First-principles data

| Formula | Method | Remark | Result |
|---|---|---|---|
| cubic lead titanate (100)/trigonal lanthanum oxide (0001) interface | r²SCAN+rVV10 with HSE06 band edges | - | valence-band edge of PbTiO3 above that of La2O3 0.557 eV; conduction-band edge of PbTiO3 above that of La2O3 -2.01 eV |
| Ag(111) on La2SiO5(100) (X1 oxyorthosilicate structure) | r²SCAN+rVV10 with HSE06 band edges | - | n-type Schottky barrier height 3.04 eV |
| chalcopyrite magnesium germanium arsenide (001) grown on cubic barium stannate (100) | r²SCAN+rVV10 | - | interfacial work of separation 2.09 J/m2; shortest interatomic distance across the interface 2.05 Å; interface dipole Δ 1.28 eV |
| rhombohedral chromium(III) chloride (0001) grown on hexagonal tungsten diselenide (0001) | r²SCAN+rVV10 | - | interfacial work of separation 0.304 J/m2; shortest interatomic distance across the interface 3.77 Å; interface dipole Δ -0.0386 eV |
| Fm-3m Al(111) on I41/a CaZnF4(112) | r²SCAN+rVV10 | this method failed a lab check: work of separation | interfacial work of separation 0.739 J/m2 |
| rock-salt indium monotelluride (100) grown on rhombohedral copper gallium oxide (01-12) | r²SCAN+rVV10 | - | shortest interatomic distance across the interface 2.98 Å; interface dipole Δ -0.135 eV |
| platinum(111) on an alumina(0001) (corundum type) substrate | r²SCAN+rVV10 | - | film–substrate separation 2.32 Å |
| MoSSe on GeH | r²SCAN+rVV10 with HSE06 band edges | this method failed a lab check: barrier for holes | valence-band edge of GeH above that of MoSSe 0.474 eV |